Simulation summary

Task: estimate the DFT-r2SCAN result for La3Ag3Au (Imm2, orthorhombic).
Answer: resistivity times mean free path along worst axis 23.6 ×10⁻¹⁶ Ω m² and spin polarisation of current -22 %

Q: What does r²SCAN+U+rVV10 shifted to the HSE06 gap give for Rb3VCl7 (P4/mbm, tetragonal)?
A: The refractive index at long wavelengths is 1.85, the electronic permittivity is 3.41, the refractive index at 589 nm is 2.01, the birefringence at long wavelengths is 0.031, the birefringence at 589 nm is 0.057 and the onset of direct absorption at 1 per μm is 2.30 eV.

Task: estimate the DFT-r2SCAN result for Sc2Cr4Ga3C3 (C2/c, monoclinic).
Answer: resistivity times mean free path along worst axis 56.5 ×10⁻¹⁶ Ω m²

Q: What does r²SCAN+U give for Ca2V3O8 (C2/m, monoclinic)?
A: The gap slope with pressure is -18.5 meV/GPa, the calculated gap slope with log volume is 2.41 eV, the calculated least direct gap slope with log volume is 2.48 eV, the log moment slope with log volume is 0.33 and the hydrostatic bulk modulus is 130 GPa.